r2SCAN meta-GGA predicts that an In atom (bonded to 5 O; 2.73 Å from the defect) at interstitial H (charge -1; as H on metal; nearest metals Zn at 1.6 Å, Zn at 1.7 Å, In at 2.7 Å, In at 3.4 Å and Ga at 3.6 Å) in amorphous indium gallium zinc oxide with an atomic ratio of In:Ga:Zn = 5:1:6 (remark: such values missed their lab check, which had only other elements; a learned potential made the glass; usually not the lowest form at this charge; includes a lasting rearrangement of the glass) has a C_Q (e²qQ/h) of ¹¹⁵In of 138 MHz and a η (EFG) of 0.39.
r2SCAN meta-GGA predicts that an In atom (bonded to 6 O at 2.07 to 2.25 Å) in amorphous indium gallium oxide with an atomic In:Ga ratio of 2:1 (defect-free, melt-quenched sample 2) (remark: such values missed their lab check, which had only other elements; a learned potential made the glass) has a C_Q (e²qQ/h) of ¹¹⁵In of -244 MHz and a η (EFG) of 0.25.
HSE06 on r2SCAN geometries predicts that an In atom (bonded to 6 O; 3.91 Å from the defect) at interstitial H (charge -1; as a hydroxyl; nearest metals In at 2.7 Å, In at 2.8 Å, In at 2.9 Å, In at 3.0 Å and In at 3.1 Å) in a-In₂O₃ (remark: such values missed their lab check, which had only other elements; a learned potential made the glass; it may ionize in a larger cell; metals trap two of the electrons, and in HSE06 such forms are almost never as stable as charge +1) has a C_Q (e²qQ/h) of ¹¹⁵In of 137 MHz.
LAK on r2SCAN geometries predicts that an In atom (bonded to 6 O; 2.45 Å from the defect) at interstitial H (charge -1; as a hydroxyl; nearest metals Ga at 2.4 Å, In at 2.4 Å, Zn at 2.5 Å, Zn at 2.7 Å and In at 3.1 Å) in amorphous In-Ga-Zn oxide (In:Ga:Zn = 2:2:1) (remark: such values missed their lab check, which had only other elements; a learned potential made the glass; metals trap two of the electrons, and in HSE06 such forms are almost never as stable as charge +1; includes a lasting rearrangement of the glass) has a C_Q (e²qQ/h) of ¹¹⁵In of 196 MHz.
HSE06 on r2SCAN geometries predicts that an In atom (bonded to 5 O; 3.62 Å from the defect) at interstitial H (charge -1; as H on metal; nearest metals In at 1.8 Å, In at 2.5 Å, In at 2.9 Å, In at 3.2 Å and Zn at 3.3 Å) in amorphous In-Ga-Zn oxide (In:Ga:Zn = 2:1:3) (remark: such values missed their lab check, which had only other elements; a learned potential made the glass; usually not the lowest form at this charge) has a C_Q (e²qQ/h) of ¹¹⁵In of -240 MHz.
r2SCAN meta-GGA predicts that an In atom (neighbours O at 2.04, 2.06 and 2.10 Å; H at 1.75 Å; nearest metal Zn at 2.97 Å; 1.75 Å from the defect) at interstitial H (charge -1; as H on metal; nearest metals In at 1.7 Å, In at 1.9 Å, In at 2.7 Å, In at 2.8 Å and In at 3.4 Å) in amorphous indium zinc oxide with an atomic In:Zn ratio of 1:1 (remark: such values missed their lab check, which had only other elements; a learned potential made the glass; usually not the lowest form at this charge) has a C_Q (e²qQ/h) of ¹¹⁵In of 147 MHz and a η (EFG) of 0.32.
r2SCAN meta-GGA predicts that an In atom (bonded to 7 O; 3.76 Å from the defect) at an O vacancy (charge 0; the missing O was bonded to 1 In, 1 Ga and 2 Zn; nearest metals Ga at 1.5 Å, Zn at 1.7 Å, In at 2.3 Å, Zn at 2.6 Å and Zn at 3.3 Å) in amorphous InGaZnO4 (remark: such values missed their lab check, which had only other elements; a learned potential made the glass) has a C_Q (e²qQ/h) of ¹¹⁵In of 263 MHz and a η (EFG) of 0.51.
LAK on r2SCAN geometries gives an In atom (neighbours O at 2.03, 2.11, 2.18, 2.22 and 2.31 Å; nearest metal In at 3.00 Å; 2.0 Å from the defect) at an O vacancy (charge +2; the missing O was bonded to 2 In and 2 Zn; nearest metals In at 2.0 Å, Zn at 2.4 Å, In at 2.5 Å, Zn at 3.2 Å and Zn at 3.3 Å) in amorphous indium gallium zinc oxide with an atomic ratio of In:Ga:Zn = 1:1:2 (remark: such values missed their lab check, which had only other elements; a learned potential made the glass; includes a lasting rearrangement of the glass) a C_Q (e²qQ/h) of ¹¹⁵In of -329 MHz and a η (EFG) of 0.54.
r2SCAN meta-GGA gives an In atom (neighbours O at 2.05, 2.11, 2.12, 2.20, 2.23 and 2.27 Å; nearest metal Ga at 2.85 Å; 2.73 Å from the defect) at interstitial H (charge +1; as a hydroxyl; nearest metals In at 2.5 Å, In at 2.7 Å, In at 2.7 Å, In at 2.9 Å and In at 3.0 Å) in amorphous In-Ga oxide (In:Ga = 3:1) (remark: such values missed their lab check, which had only other elements; a learned potential made the glass; includes a lasting rearrangement of the glass) a C_Q (e²qQ/h) of ¹¹⁵In of -242 MHz and a η (EFG) of 0.70.
LAK on r2SCAN geometries gives an In atom (bonded to 6 O; 3.63 Å from the defect) at an O vacancy (charge 0; the missing O was bonded to 3 In; nearest metals In at 1.8 Å, In at 2.0 Å, In at 2.0 Å, Ga at 3.2 Å and In at 3.6 Å) in amorphous indium gallium oxide with an atomic In:Ga ratio of 1:1 (remark: such values missed their lab check, which had only other elements; a learned potential made the glass) a C_Q (e²qQ/h) of ¹¹⁵In of -403 MHz.
r2SCAN meta-GGA predicts that an In atom (neighbours O at 2.08, 2.13, 2.13 and 2.27 Å; H at 1.84 Å; nearest metal In at 3.31 Å; 1.84 Å from the defect) at an O vacancy holding one H (charge +1; as H on metal; the missing O was bonded to 4 In; nearest metals In at 2.1 Å, In at 2.2 Å, In at 2.3 Å, In at 2.6 Å and In at 3.5 Å) in amorphous indium gallium zinc oxide with an atomic ratio of In:Ga:Zn = 10:1:1 (remark: such values missed their lab check, which had only other elements; a learned potential made the glass) has a C_Q (e²qQ/h) of ¹¹⁵In of 72 MHz and a η (EFG) of 0.44.
LAK on r2SCAN geometries predicts that an In atom (bonded to 5 O; to 6 O without the defect; 3.92 Å from the defect) at interstitial H (charge -1; as a hydroxyl; nearest metals Zn at 2.4 Å, In at 2.5 Å, In at 2.6 Å, In at 2.9 Å and In at 3.1 Å) in amorphous indium gallium zinc oxide with an atomic ratio of In:Ga:Zn = 5:1:3 (remark: such values missed their lab check, which had only other elements; a learned potential made the glass; it may ionize in a larger cell; metals trap two of the electrons, and in HSE06 such forms are almost never as stable as charge +1; includes a lasting rearrangement of the glass) has a C_Q (e²qQ/h) of ¹¹⁵In of 167 MHz.
HSE06 on r2SCAN geometries gives an In atom (bonded to 5 O; 2.83 Å from the defect) at interstitial H (charge -1; as H on metal; nearest metals Zn at 1.8 Å, In at 1.9 Å, In at 2.8 Å, Zn at 3.1 Å and Ga at 3.3 Å) in amorphous indium gallium zinc oxide with an atomic ratio of In:Ga:Zn = 3:1:2 (remark: such values missed their lab check, which had only other elements; a learned potential made the glass; usually not the lowest form at this charge) a C_Q (e²qQ/h) of ¹¹⁵In of -194 MHz.
HSE06 on r2SCAN geometries predicts that an In atom (bonded to 5 O; 3.49 Å from the defect) at interstitial H (charge +1; as a hydroxyl; nearest metals In at 2.7 Å, In at 2.7 Å, In at 2.8 Å, In at 3.2 Å and Ga at 3.4 Å) in amorphous indium gallium zinc oxide with an atomic ratio of In:Ga:Zn = 2:1:1 (remark: such values missed their lab check, which had only other elements; a learned potential made the glass) has a C_Q (e²qQ/h) of ¹¹⁵In of -72 MHz.
r2SCAN meta-GGA predicts that an In atom (bonded to 4 O and 1 H; to 4 O without the defect; 2.01 Å from the defect) at interstitial H (charge -1; as H on metal; nearest metals Zn at 1.7 Å, In at 2.0 Å, Zn at 2.4 Å, Ga at 3.2 Å and In at 3.2 Å) in amorphous indium gallium zinc oxide with an atomic ratio of In:Ga:Zn = 4:2:3 (remark: such values missed their lab check, which had only other elements; a learned potential made the glass; usually not the lowest form at this charge) has a C_Q (e²qQ/h) of ¹¹⁵In of -342 MHz and a η (EFG) of 0.48.
r2SCAN meta-GGA predicts that an In atom (bonded to 6 O at 2.05 to 2.47 Å) in amorphous In-Ga-Zn oxide (In:Ga:Zn = 3:1:1) (defect-free, quenched sample 4) (remark: such values missed their lab check, which had only other elements; a learned potential made the glass) has a C_Q (e²qQ/h) of ¹¹⁵In of 202 MHz and a η (EFG) of 0.47.